First-principles data

amorphous SiO2 on monolayer MoS2, S vacancy with added 2 F (charge -1; spin moment 1 μB; 0.7 Å into the monolayer MoS2 from the interface; nearest its centre are F at 1.6 Å, S at 2.0 Å and O at 2.1 Å) in a stack | PBEsol on HSE06+D3(BJ) geometries (remark: atoms' shifts narrowly missed their lab check; one small model of the interface; includes a wider rearrangement of the stack; atoms move off their sites) | defect-induced initial-state Mo 3d core-level shift for one atom 4.8 Å from the defect center -0.27 eV | defect-induced initial-state S 2p core-level shift for one atom 4.8 Å from the defect center -0.29 eV | defect-induced initial-state O 1s core-level shift for one atom 5.2 Å from the defect center -1.71 eV | defect-induced initial-state O 1s core-level shift for one atom 5.4 Å from the defect center -0.77 eV